First-principles data

Within r2SCAN-L, the point defect Ag_Al in Ti2AlC MAX phase (1/8 substitution) is found to have a near-Fermi-level density of states (DOS, window half-width ≈ 0.4 eV) of 0.493 states/eV per atom.